## o-HfO2 (space group Pca21), pair made of a silicon atom occupying a hafnium lattice site and an yttrium atom occupying a hafnium lattice site, charge -1, C1 symmetry, local vibrational mode: the highest of 3, mainly a stretch of O-Si
DFT (r2SCAN) results
remark: its lab check passed, but had no case like this
²⁸Si→³⁰Si isotope shift of the harmonic frequency for the defect's Si atom: -3.0 cm⁻¹

## GaAs, pair made of a carbon atom occupying an arsenic lattice site and a tin atom occupying a gallium lattice site, charge 0, C3v symmetry, local vibrational mode: the highest of 2, 2-fold degenerate
DFT (r2SCAN) results
change in harmonic wavenumber when the defect's carbon-12 atom is replaced by carbon-13: -20.5 cm⁻¹